crystal; case; functional; remark; result
the aqueous equilibrium [Mn(H2O)6]²⁺ + C3H3N2⁻ ⇌ [Mn(C3H4N2)(OH)(H2O)4]⁺ + H2O; ligand, in any protonation state: imidazole; PBE0-D3(BJ)/SMD//B3LYP-D4 with 12 explicit outer waters; "the same calculation in ωB97M-V/SMD missed its lab check; the method's mean absolute error on like measurements is 2.2 log units"; binding constant expressed as log10 K at 25 °C 10.1
aqueous ligand exchange [Ru(H2O)6]³⁺ + C2O4²⁻ → [Ru(C2O4)(H2O)4]⁺ + 2 H2O; ligand, in any protonation state: oxalate; LC-ωPBE-D3(BJ)/SMD//B3LYP-D4 with no outer waters; "the same calculation in ωB97M-V/SMD missed its lab check; the method's mean absolute error on like measurements is 8.8 log units"; binding constant expressed as log10 K at 25 °C 26.4
the aqueous equilibrium [Ru(H2O)6]²⁺ + C3H4N2 ⇌ [Ru(C3H4N2)(H2O)5]²⁺ + H2O; ligand, in any protonation state: pyrazole; r2SCAN-D4/SMD//B3LYP-D4 with no outer waters; "the same calculation in ωB97M-V/SMD missed its lab check; the method's mean absolute error on like measurements is 8.8 log units"; binding constant expressed as log10 K at 25 °C 11.0
aqueous ligand exchange [Fe(H2O)6]³⁺ + C4H4O5²⁻ → [Fe(C4H4O5)(H2O)4]⁺ + 2 H2O; ligand, in any protonation state: L-malate; PBE0-D3(BJ)/SMD//B3LYP-D4 with 12 explicit outer waters; "the same calculation in ωB97M-V/SMD missed its lab check; the method's mean absolute error on like measurements is 2.2 log units"; binding constant expressed as log10 K at 25 °C 12.8
aqueous-phase ligand exchange [Co(C6H4O2)(H2O)4] + C6H4O2²⁻ → [Co(C6H4O2)2]²⁻ + 4 H2O; ligand, in any protonation state: catecholate; PBE0-D3(BJ)/SMD//B3LYP-D4 with no outer waters; "the same calculation in ωB97M-V/SMD missed its lab check; the method's mean absolute error on like measurements is 8.8 log units"; binding constant expressed as log10 K at 25 °C 22.5
[Fe(H2O)6]³⁺(aq) + CH3O3S⁻(aq) ⇌ [Fe(CH3O3S)(H2O)5]²⁺(aq) + H2O; ligand, in any protonation state: methanesulfonate; ωB97M-V/SMD//B3LYP-D4 with no outer waters; "this method missed its lab check; the method's mean absolute error on like measurements is 8.1 log units"; "binding constant expressed as log10 K at 25 °C 6.2; standard reaction Gibbs energy at 25 °C -35.5 kJ mol⁻¹"
complex formation step CH4N2S + [Ru(H2O)6]³⁺ ⇌ [Ru(CH4N2S)(H2O)5]³⁺ + H2O in aqueous medium; ligand, in any protonation state: thiourea; ωB97M-V/SMD//B3LYP-D4 with no outer waters; "this method missed its lab check; the method's mean absolute error on like measurements is 8.1 log units"; "binding constant expressed as log10 K at 25 °C 8.9; standard reaction Gibbs energy at 25 °C -50.9 kJ mol⁻¹"
complex-formation equilibrium Al(C2O4)(H2O)4⁺ + C2O4²⁻ = Al(C2O4)2(H2O)2⁻ + 2 H2O in aqueous medium; ligand, in any protonation state: oxalate; ωB97M-V/SMD//B3LYP-D4 with 12 explicit outer waters; "this method missed its lab check; the method's mean absolute error on like measurements is 1.8 log units"; "binding constant expressed as log10 K at 25 °C 5.1; standard reaction Gibbs energy at 25 °C -28.9 kJ mol⁻¹"
aqueous-phase ligand exchange [Ni(H2O)6]²⁺ + HS⁻ → [Ni(HS)(H2O)5]⁺ + H2O; ligand, in any protonation state: sulfide; ωB97M-V/SMD//B3LYP-D4 with 12 explicit outer waters; "this method missed its lab check; the method's mean absolute error on like measurements is 1.8 log units"; "binding constant expressed as log10 K at 25 °C 4.6; standard reaction Gibbs energy at 25 °C -26.1 kJ mol⁻¹"
aqueous-phase ligand exchange [Mg(H2O)6]²⁺ + HO2⁻ → [Mg(HO2)(H2O)5]⁺ + H2O; ligand, in any protonation state: peroxide; r2SCAN-D4/SMD//B3LYP-D4 with 12 explicit outer waters; "the same calculation in ωB97M-V/SMD missed its lab check; the method's mean absolute error on like measurements is 1.9 log units"; binding constant expressed as log10 K at 25 °C 2.7
aqueous complexation reaction [LaF2(H2O)6]⁺ + F⁻ = [LaF3(H2O)5]⁰ + H2O; -; ωB97M-V/C-PCM//B3LYP-D4 with no outer waters; the same calculation in ωB97M-V/SMD missed its lab check; binding constant expressed as log10 K at 25 °C 10.0
[Ga(H2O)6]³⁺(aq) + C6H4N3⁻(aq) ⇌ [Ga(C6H5N3)(OH)(H2O)4]²⁺(aq) + H2O; ligand, in any protonation state: benzotriazole; PBE0-D3(BJ)/SMD//B3LYP-D4 with 12 explicit outer waters; "the same calculation in ωB97M-V/SMD missed its lab check; the method's mean absolute error on like measurements is 2.2 log units"; binding constant expressed as log10 K at 25 °C 5.3
aqueous-phase ligand exchange [Co(H2O)6]²⁺ + C6H5O⁻ → [Co(C6H5O)(H2O)5]⁺ + H2O; ligand, in any protonation state: phenolate; ωB97M-V/SMD//B3LYP-D4 with 12 explicit outer waters; "this method missed its lab check; the method's mean absolute error on like measurements is 1.8 log units"; "binding constant expressed as log10 K at 25 °C 2.6; standard reaction Gibbs energy at 25 °C -14.7 kJ mol⁻¹"
the aqueous equilibrium [Ga(NH3)4(H2O)2]³⁺ + NH3 ⇌ [Ga(NH3)5(H2O)]³⁺ + H2O; -; ωB97M-V/C-PCM//B3LYP-D4 with no outer waters; the same calculation in ωB97M-V/SMD missed its lab check; binding constant expressed as log10 K at 25 °C 6.3
[Co(H2O)6]²⁺ + C3H6NO2⁻ = [Co(C3H6NO2)(H2O)4]⁺ + 2 H2O (aqueous); ligand, in any protonation state: β-alaninate; ωB97M-V/SMD//B3LYP-D4 with 12 explicit outer waters; "this method missed its lab check; the method's mean absolute error on like measurements is 1.8 log units"; "binding constant expressed as log10 K at 25 °C 7.4; standard reaction Gibbs energy at 25 °C -42.2 kJ mol⁻¹"
complex formation step ZrCl2(H2O)6²⁺ + Cl⁻ ⇄ ZrCl3(H2O)4⁺ + 2 H2O in aqueous medium; -; DLPNO-CCSD(T)/CBS//B3LYP-D4 plus ωB97M-V/SMD solvation with no outer waters; "the same calculation in ωB97M-V/SMD missed its lab check; the method's mean absolute error on like measurements is 9.5 log units"; binding constant expressed as log10 K at 25 °C 11.9
complex formation step LaF(H2O)8²⁺ + F⁻ ⇄ LaF2(H2O)6⁺ + 2 H2O in aqueous medium; -; r2SCAN-D4/SMD//B3LYP-D4 with 12 explicit outer waters; "the same calculation in ωB97M-V/SMD missed its lab check; the method's mean absolute error on like measurements is 1.9 log units"; binding constant expressed as log10 K at 25 °C 0.7
the aqueous equilibrium [Ir(H2O)6]³⁺ + NO3⁻ ⇌ [Ir(NO3)(H2O)5]²⁺ + H2O; ligand, in any protonation state: nitrate; ωB97M-V/SMD//B3LYP-D4 with no outer waters; "this method missed its lab check; the method's mean absolute error on like measurements is 8.1 log units"; "binding constant expressed as log10 K at 25 °C 5.5; standard reaction Gibbs energy at 25 °C -31.4 kJ mol⁻¹"
aqueous-phase ligand exchange [Ce(C2H3O2)(H2O)7]²⁺ + C2H3O2⁻ → [Ce(C2H3O2)2(H2O)6]⁺ + H2O; ligand, in any protonation state: acetate; ωB97M-V/SMD//B3LYP-D4 with no outer waters; "this method missed its lab check; the method's mean absolute error on like measurements is 8.1 log units"; "binding constant expressed as log10 K at 25 °C 6.3; standard reaction Gibbs energy at 25 °C -35.7 kJ mol⁻¹"
stepwise complex formation equilibrium [GaCl3(H2O)] + Cl⁻ ⇌ [GaCl4]⁻ + H2O in aqueous medium; -; DLPNO-CCSD(T)/CBS//B3LYP-D4 plus ωB97M-V/SMD solvation with no outer waters; "the same calculation in ωB97M-V/SMD missed its lab check; the method's mean absolute error on like measurements is 9.5 log units"; binding constant expressed as log10 K at 25 °C 13.4
[Zn(H2O)6]²⁺ + C2H3O3⁻ = [Zn(C2H3O3)(H2O)4]⁺ + 2 H2O (aqueous); ligand, in any protonation state: glycolate; LC-ωPBE-D3(BJ)/SMD//B3LYP-D4 with no outer waters; "the same calculation in ωB97M-V/SMD missed its lab check; the method's mean absolute error on like measurements is 8.8 log units"; binding constant expressed as log10 K at 25 °C 6.1
displacement of 3 H2O from [Zn(NH3)3(H2O)3]²⁺(aq) by NH3(aq) to form [Zn(NH3)4]²⁺(aq); -; ωB97M-V/C-PCM//B3LYP-D4 with no outer waters; the same calculation in ωB97M-V/SMD missed its lab check; binding constant expressed as log10 K at 25 °C 6.3
the aqueous equilibrium [SnCl5(H2O)]⁻ + Cl⁻ ⇌ [SnCl6]²⁻ + H2O; -; r2SCAN-D4/SMD//B3LYP-D4 with no outer waters; "the same calculation in ωB97M-V/SMD missed its lab check; the method's mean absolute error on like measurements is 8.8 log units"; binding constant expressed as log10 K at 25 °C 5.5
the aqueous equilibrium [Zn(H2O)6]²⁺ + C3H6NO2⁻ ⇌ [Zn(C3H6NO2)(H2O)4]⁺ + 2 H2O; ligand, in any protonation state: L-alaninate; LC-ωPBE-D3(BJ)/SMD//B3LYP-D4 with no outer waters; "the same calculation in ωB97M-V/SMD missed its lab check; the method's mean absolute error on like measurements is 8.8 log units"; binding constant expressed as log10 K at 25 °C 14.4